r²SCAN+U predicts that K3UI2Br6 in C2/m, monoclinic has a net moment of 0.08 μB per atom.
r²SCAN+rVV10 gives Cs5PtO2Se in P4/mmm, tetragonal a net moment of 0.00 μB per atom.
r²SCAN+U gives Ba3LaFe2O9 in P-3m1, trigonal a net moment of 0.47 μB per atom.
r²SCAN+U+rVV10 predicts that MnIn3Cl5 in I4/mcm, tetragonal has a net moment of 0.00 μB per atom.